Calculated properties

crystal & symmetry & case & method & remark & result \\
\hline
Ce$_{2}$CuPtIn intermetallic & No. 26 & - & OFR2 & doubtful: it includes the strain energy of another functional's geometry & alloy formation enthalpy from the P4/mbm parent compounds Ce$_{2}$Pt$_{2}$In and Ce$_{2}$Cu$_{2}$In -21.67 meV atom⁻¹ \\
Sc$_{5}$Pd$_{4}$Al intermetallic & No. 123 & (110) surface plane, film 9.3 angstroms in thickness & r2SCAN+SOC & - & electron work function 3.65 eV \\
Ca$_{2}$Ag$_{3}$Ga$_{4}$Al intermetallic & No. 115 & neutral antisite Al on the Ca sublattice, periodic cell with 30 atoms & hybrid DFT (HSE06) & - & density of states N(E) averaged over approximately E$_{F}$ ± 0.4 eV 0.339 states/eV per atom \\
Nb$_{8}$V$_{2}$Mo intermetallic & No. 12 & (110) surface plane, film 8.7 angstroms in thickness & DFT (PBEsol) & - & density of states N(E) averaged over approximately E$_{F}$ ± 0.2 eV 1.239 states/eV per atom \\
Sr6Si2SO & C2/m & - & DFT (r2SCAN) & - & hole conductivity effective mass (directional harmonic mean) 0.281 m0; G$_{VRH}$ 19.24 GPa; E$_{Hill}$ 49.89 GPa; ν (Hill average) 0.296; polycrystalline longitudinal sound velocity 4.345 km s⁻¹; S-wave velocity of the polycrystalline material 2.337 km s⁻¹ \\
Y$_{5}$Ir$_{2}$ intermetallic & - & (001)-oriented film, t ≈ 7 Å, outermost Ir atoms replaced with Ru & DFT (PBEsol) & - & density of states N(E) averaged over approximately E$_{F}$ ± 0.2 eV 0.932 states/eV per atom \\
CuAsO$_{2}$ & No. 2 & 2D form, N = 3 layers & LDA+U & - & valence band maximum below the vacuum level 5.19 eV \\
Hf$_{2}$PtGe$_{2}$ (hafnium platinum germanide) & No. 12 & substitutional Fe impurity at the Pt site, 16.7% Fe-doped & DFT (r2SCAN) & - & density of states N(E) averaged over approximately E$_{F}$ ± 0.4 eV 0.384 states/eV per atom \\
RbCa2Cl5 & Immm & (100) surface, 4.2 Å film & hybrid DFT (HSE06) & - & γ$_{surf}$ 0.15 J/m² \\
Cs$_{2}$AgBiBr$_{6}$ (CABB) & No. 139 & substitutional I impurity at the Br site, 1 out of 18 & DFT (r2SCAN) & - & a 8.072 Å; lattice constant c 11.34 Å; mean distance between the dopant and its 2 nearest neighbours 2.946 Å; per-atom volume change ΔV/V$_{0}$ 1.363 % \\
PuNiC$_{2}$ (plutonium nickel carbide) & No. 38 & (010) surface plane, film 6.8 angstroms in thickness & HSE03 & - & density of states N(E) averaged over approximately E$_{F}$ ± 0.2 eV 0.223 states/eV per atom; spin polarisation near the Fermi level 12.03 %; largest atomic spin magnetic moment 4.633 μ_B \\
CrCoP (chromium cobalt phosphide) & No. 62 & (001) surface plane, film 9.9 angstroms in thickness & DFT (PBEsol) & - & magnetic moment per atom 0.60 μB per atom \\
MgAg$_{8}$In$_{2}$ intermetallic & No. 12 & (001) surface plane, film 12.6 angstroms in thickness & DFT-LDA & doubtful: it includes the strain energy of another functional's geometry & γ$_{surf}$ 1.28 J/m² \\
Ca2Ta2O7 & Fd-3m & Pt substituting for Ca, 1 in 8 & DFT (r2SCAN) & - & a 10.46 Å; mean distance between the dopant and its 2 nearest neighbours 1.998 Å; per-atom volume change ΔV/V$_{0}$ 0.082 % \\
Ba$_{5}$Ca intermetallic & No. 189 & (10$\bar{1}$0) surface plane, film 6.4 angstroms in thickness & hybrid DFT (HSE06) & doubtful: the cells may differ in a second way, such as a distortion that only some of them made, so their differences needn't come from the stated change & electron work function 2.35 eV \\
In2Al6AsSb7 & P3m1 & neutral Sb vacancy (site 5 of 7), 48-atom cell & rMS-RPBEl & - & calculated E$_{gap}$ (HOMO-LUMO) 0.000 eV \\